First-principles data

formula & space group & system & theory & remark & result \\
\hline
interstitial H near the interface of Si4O5N2 on Si(001) & - & 0.5 Å into the amorphous Si4O5N2 from interface 1, bonded to 1 Si at charge +1, bonded to 1 Si at charge -1, Fermi level at the VBM of Si, against H2 molecules & HISS & one site in one model; a lower state of another sort isn't counted; the H stays a proton, with its electrons on the stack's own atoms; not converged with the cell's size; not checked against measurements & E^f (q = 0) 0.91 eV \\
vacant Si site near the interface between a pseudomorphic Si$_{0.75}$Ge$_{0.25}$ layer and its Si(001) substrate & - & site with 4 bonded Si neighbours, 4.8 Å into Si from interface 1 & DFT-r2SCAN & one site in one model; the same calculation in HSE06 missed its lab check & Fermi level position above the Si$_{0.75}$Ge$_{0.25}$ VBM where the stable charge state changes between 0 and -1 0.28 eV; Fermi level position above the Si$_{0.75}$Ge$_{0.25}$ VBM where the stable charge state changes between -1 and -2 0.41 eV \\
bare GaN(10-10) & - & Cl atom (in ClH2Si; bonded to Si, and to Ga of the surface) of reacted SiH2Cl2 (split into ClH2Si (on Ga and N) and Cl (on Ga)), coverage 1.01 per nm² & PBEsol ΔSCF on r2SCAN+rVV10 geometries & its lab check passed, but had no case like this; other products may be lower & Cl 2p3/2 XPS binding energy referred to the vacuum level of the surface before adsorption and calibrated to a single measured peak 205.10 eV \\
gas-phase dissociative ionization e⁻ + HfCl2(NMe2)2 → HfCl(NMe2)2 + Cl⁺ + 2 e⁻ & - & - & ωB97M-V//ωB97X-D3(BJ) & not checked against measurements & thermochemical threshold at 0 K 18.51 eV \\
Cu2O(100) with 5.6 bridging OH per nm² (a model of copper's native oxide) & - & reaction O-H* + HfCl4 → O-HfCl3* + HCl at a full inhibitor layer of bis(dimethylamino)dimethylsilane (bound by SiMe2(NMe2)2 + H* → SiC4H12N* + C2H7N; 1.4 per nm²), 1.43 nm² cell, gas at 10 Pa & transition-state theory on HSE06-D3(BJ)//r2SCAN+rVV10 & not checked against measurements; with estimated vibrations & Arrhenius activation energy for reaction from the adsorbed state (250 °C) 1.12 eV; lg(k/s⁻¹) for the reaction starting from the adsorbed state, 250 °C 2.3; log10 of the reverse rate constant in s⁻¹ at 250 °C 11.3; log10 of the fraction of impinging molecules that react at 250 °C 0.0 \\
Pt & Fm-3m & interstitial H, under 1 bar of H2, if no compound forms & DFT-r2SCAN & run without spin, though r2SCAN would give the crystal moments & log₁₀ c$_{eq}$ (dissolved H atoms per host atom, T = 100 °C) -9.9; log₁₀ c$_{eq}$ (dissolved H atoms per host atom, T = 400 °C) -6.6; log₁₀ c$_{eq}$ (dissolved H atoms per host atom, T = 800 °C) -5.0 \\
polar orthorhombic (Pca21) HfO$_{2}$ with Ti on 3.12% of the cation sites & - & zero pressure, single Hf$_{31}$TiO$_{64}$ SQS realization, uniform (no nucleation or domain walls) switching via Pbcm with through-plane O displacement past the cations & DFT-r2SCAN & the same calculation in r2SCAN+rVV10 missed its lab check; real films switch at far lower fields & forward intrinsic coercive field (maximum-slope estimate from the switching path) 17.7 MV/cm; homogeneous-switching coercive field from the path's steepest slope, backward 17.7 MV/cm \\
amorphous InGaZnO$_{4}$ with a low mass density of 4.75 g cm⁻³ & - & O atom (bonded to 1 In and 2 Zn; 3.98 Å from the defect) at interstitial H (charge +1; as a hydroxyl; nearest metals Zn at 2.6 Å, Zn at 2.6 Å and In at 3.1 Å) & HSE06 on r2SCAN geometries & such values missed their lab check; a learned potential made the glass & ¹⁷O NMR quadrupolar coupling parameter C_Q 5.31 MHz \\
Mg in place of Ti paired with a vacancy of O at the 180° domain wall on (100) in tetragonal BaTiO3 & - & with a and b clamped to SrTiO3, charge 0, defect at (0.5, 0.5, 0.5) and (0.5, 0.5, 0) of the non-polar parent's cell, one defect per 65 Å² of wall, wall moving held flat & PBEsol on r2SCAN+rVV10 geometries & not checked against measurements & intrinsic domain-wall motion barrier (no defect) for the same wall area 0.307 eV \\
ideal flat Zr-terminated ZrAl(010) surface in the CrB-type phase, free of adsorbates & - & termination whose next layer down is (Al) at a depth of 0.96 Å, minimal surface unit cell & DFT-r2SCAN & not checked against measurements & interband reflection fraction for electrons 0.15 \\
MnP-type PdGe & Pnma & r2SCAN cell and atomic positions, with c > a > b & r2SCAN + Boltzmann transport with a constant mean free path & not checked against measurements & relative resistivity change in a transverse magnetic field (orbital effect, averaged over three axes, B times mean free path of 100 T nm) 1.3 %; relative resistivity change in a transverse magnetic field (orbital effect, averaged over three axes, B times mean free path of 1000 T nm) 32 %; longitudinal Lorentz-force magnetoresistance Δρ/ρ$_{0}$ (three-axis mean, B × mean free path = 100 T nm) 0.58 %; longitudinal Lorentz-force magnetoresistance Δρ/ρ$_{0}$ (three-axis mean, B × mean free path = 1000 T nm) 11 % \\
Cu dissolved interstitially in amorphous silicon nitride SiN:H with 20% H & - & for q = +1, averaged over cells with only the lowest-energy site of each counted & DFT-r2SCAN & the glass is a bond-switching model; the guest binds to a flaw of the glass in some cells & Cu Bader charge 0.59 e; total magnetic moment 0 μB \\
TiO$_{2}$ (brookite, 1 Zr in place of Ti per 8 f.u. cell) & - & P1 symmetry, relaxed to zero stress & HSE06 on r2SCAN+rVV10 geometries & not checked against measurements; the brookite cell's phonons weren't tested & calculated electronic band gap 4.01 eV \\
α-cristobalite SiO2(101) with 4.9 Si-H per nm² & - & aniline adsorbed, 1.63 nm² cell & transition-state theory on ωB97M-V//r2SCAN+rVV10 & not checked against measurements & lg(k$_{des}$/s⁻¹), molecular desorption, T = 150 °C 11.8; lg(k$_{des}$/s⁻¹), molecular desorption, T = 250 °C 12.7 \\
monoclinic (P21/c) Hf0.5Zr0.5O2 with uncompensated vacancies on 3.12% of the O sites & - & clamped to the polar phase's (111) plane at 0% biaxial strain, in its own lowest orientation, one quasi-random Hf16Zr16O62 cell & HSE06 on r2SCAN+rVV10 geometries & not checked against measurements; the monoclinic phase is strongly distorted & calculated electronic band gap (counting any defect levels) 1.84 eV \\
gas-phase dissociative ionization e⁻ + SiMe(NH2) → Si(NH2) + CH3⁺ + 2 e⁻ & - & - & ωB97M-V//ωB97X-D3(BJ) & not checked against measurements & thermochemical threshold at 0 K 12.91 eV \\
the reaction AlHF2* → AlF2* + H* on Al-terminated RuAl(100) & - & - & r2SCAN+rVV10//rev-vdW-DF2 & this method puts whole depositions too far uphill & ΔE$_{r}$ (each adsorbed species calculated separately) 1.09 eV \\
the reaction Mo(CH2CHCH2)* + O* → Mo(CH2CCH2)* + OH* on Mo(111) & - & - & RPBE//rev-vdW-DF2 & - & energy barrier measured from the isolated adsorbed reactants 1.16 eV \\
a-In–Ga–Zn–O with cation ratio In:Ga:Zn = 1:4:1 & - & Ga atom (bonded to 5 O; 3.36 Å from the defect) at an O vacancy holding one H (charge +1; as H on metal; the missing O was bonded to 1 In and 2 Ga; nearest metals Ga at 1.7 Å, Ga at 1.9 Å, In at 2.2 Å, Ga at 3.4 Å and In at 3.4 Å) & LAK on r2SCAN geometries & such values missed their lab check; a learned potential made the glass & NQCC C_Q for Ga-71 -13.3 MHz \\
wurtzite Al$_{0.67}$Sc$_{0.33}$N(0001) film sandwiched between Ti-terminated TiN(111) electrodes under short-circuit conditions & - & 8 cation planes thick, ordered alloy with zigzag chains of the rarer cation, at -1% biaxial strain, rock-salt TiN strained to fit the film, abrupt single-domain model & PBEsol on r2SCAN+rVV10 geometries & not checked against measurements; the electrode is strained by up to 6.5% & electric field in the film perpendicular to the interfaces (positive in the polarisation direction) 5.7 MV/cm \\
HI adsorbate on the aluminum-terminated (001) face of θ-CuAl$_{2}$ & - & - & detailed balance with unit sticking on optB88-vdW//rev-vdW-DF2 & the same calculation in rev-vdW-DF2 missed its lab check on binding energies; some starts fell apart, so it may be short-lived & log10 k$_{des}$ (s⁻¹) at 200 °C 11.1; log10 k$_{des}$ (s⁻¹) at 300 °C 11.7; log10 k$_{des}$ (s⁻¹) at 400 °C 12.0 \\
hydroxylated α-Al2O3(0001), with 15.3 bridging OH per nm², after replacing 5.1 OH per nm² by Cl & - & reaction OH(surface) + 1/2 Cl2(g) → Cl(surface) + 1/2 O2(g) + 1/2 H2(g), 1.37 nm² cell & r2SCAN+rVV10 & not checked against measurements; a rebuilt layer, which a real surface needn't reach & average ΔE of reaction over the coverage range from zero to the present coverage 1.90 eV \\
amorphous SiBCN containing 8 atomic percent hydrogen (modeled as Si$_{28}$B$_{24}$N$_{54}$C$_{8}$H$_{10}$) & - & reaction B-N + H2O → B-OH + H-N of one molecule with one B-N bond, one bond picked for low E$_{TS}$, r = 1.46 Å, attacked B coordination: 2 N + 1 C, leaving N coordination: 1 B + 2 Si at 109°/114° to the bond & r2SCAN on r2SCAN+rVV10 geometries & barely checked against measurements; the glass is a bond-switching model; this glass's gap and easiest reactions may be those of defects; probably about 0.2 eV too low, to judge by coupled cluster on molecules; the attacked bond doesn't fully break & energy of the transition state with respect to the separated reactants (free molecule and glass) 0.31 eV; activation energy relative to the molecule's lowest-energy state next to the bond 0.86 eV \\
the gas-phase dissociation CFI2 → CFI + I & - & - & ωB97M-V//ωB97X-D3(BJ) & not checked against measurements & D_0 1.33 eV \\